Task: estimate the DFT (PBEsol) result for Mg7CdZn2S6Se4 [P1].
Answer: formation energy -1.1 eV/atom

Task: estimate the DFT (PBE) result for Cr3Si [Pm-3n].
Answer: formation energy -0.3 eV/atom
Experiment gives Cr3Si (Pm-3n) a formation enthalpy of -33.7 kcal/mol (298 K).

Q: What does r2SCAN meta-GGA give for Li2Ga2Se3S [Cm] (remark: doubtful: it includes the strain energy of another functional's geometry)?
A: The formation energy is -0.9 eV/atom.

Q: What does DFT (PBE) give for CoNi2Fe [P4/mmm]?
A: The formation energy is -0.1 eV/atom.

Task: estimate the r2SCAN meta-GGA result for In4AsP2Sb [P-42m].
Answer: formation energy -0.3 eV/atom

Q: What does DFT (PBEsol) give for Sn4SeSO6 [R3m]?
A: The formation energy is -1.3 eV/atom.

Task: estimate the r2SCAN meta-GGA result for Sr2HfZrO6 [C2/m] (remark: doubtful: it includes the strain energy of another functional's geometry).
Answer: formation energy -3.7 eV/atom

Task: estimate the r2SCAN meta-GGA result for HfTaC2 [R-3m] (remark: doubtful: it includes the strain energy of another functional's geometry).
Answer: formation energy -1.0 eV/atom

Task: estimate the DFT-LDA result for CuAgIn2Se4 [I-4].
Answer: formation energy -0.4 eV/atom

Task: estimate the rev-vdW-DF2 result for a two-dimensional (2D) nanosheet of Pb3SiC2 [P3m1] (1L).
Answer: formation energy 0.8 eV/atom

Task: estimate the DFT (PBEsol) result for Ga4PAs3 [R3m] (remark: doubtful: it includes the strain energy of another functional's geometry).
Answer: formation energy -0.3 eV/atom

Task: estimate the DFT (PBEsol) result for SiGe [Cm].
Answer: formation energy 0.0 eV/atom

Q: What does r2SCAN meta-GGA give for BaCaGa4P4 [P-3m1] (remark: doubtful: it includes the strain energy of another functional's geometry)?
A: The formation energy is -0.8 eV/atom.

Q: What does DFT (PBE) give for MoW5C3Si3 [P31m] (remark: doubtful: it includes the strain energy of another functional's geometry)?
A: The formation energy is 0.0 eV/atom.

Q: What does PET-OMat-S (machine-learned potential) give for RbKLa2Te4 [C2/m]?
A: The formation energy is -1.5 eV/atom.

Q: What does r²SCAN+D3(BJ) give for Cd2Hg2SeTe3 [R3m] (remark: doubtful: it includes the strain energy of another functional's geometry)?
A: The formation energy is -0.4 eV/atom.